Calculated properties

rev-vdW-DF2 predicts that CH3NC(CH3)NCH2(ads) → CH3NC(CH3)NCH(ads) + H(ads) on the Ru(0001) surface (remark: this method missed its lab check) has an activation energy (Ea) relative to the adsorbed reactant state of 0.47 eV and an Ea,app (from the gas-phase reactant) of -2.94 eV. optB88-vdW//rev-vdW-DF2 gives HCOO(ads) → CO2(ads) + H(ads) on the Mo(321) surface (remark: the same calculation in rev-vdW-DF2 missed its lab check) an activation energy (Ea) relative to the adsorbed reactant state of 0.89 eV.